First-principles data

| Formula | System | Functional | Remark | Zero-point energy change upon adsorption prior to reaction [eV] | ZPE(product) − ZPE(separated reactants) [eV] |
|---|---|---|---|---|---|
| dimer-reconstructed Si(100)-(2×1) surface with each dimer atom capped by one Cl | etch step (*Si)2(*SiCl)SiCl + Cl(g) → (*Si)2SiCl2 + *SiCl• (Cl• breaking the Si-Si dimer bond), 1.18 nm² cell | r2SCAN+rVV10 | without the halogen atom's spin-orbit coupling | 0.01 | 0.03 |